According to PBEsol ΔSCF on r2SCAN+rVV10 geometries, an O atom (in C2H7HfO2; bonded to C and Hf; accepting an H bond from O; one of 2 alike) of the adsorbed product of the step O-Hf(OMe)3* → O-HfH(OMe)2* + H2C=O (earlier: Hf(OMe)4 monomer binds at O-H and loses OMe as MeOH) on α-cristobalite SiO2(101) with 4.9 single silanols per nm² (coverage 0.61 per nm²) (remark: its lab check passed, but had no case like this; the product may have lower forms) has an O 1s binding energy (referenced to the vacuum level of the adsorbate-free surface, calibrated to one measured line) of 537.26 eV and an E_B(O 1s) − E_B(substrate O 1s) of -0.68 eV.